Calculated properties

| Compound | Space group | System | Method | Energy of the spin-disordered state relative to the magnetically ordered state [meV per spin] | Fraction of the local moment magnitude retained in the spin-disordered state [%] | Pressure change on spin disordering [GPa] |
|---|---|---|---|---|---|---|
| FeGa6Ge2 | P-62m | transition: Néel | DFT-r2SCAN | 52 | 100 | 0.1 |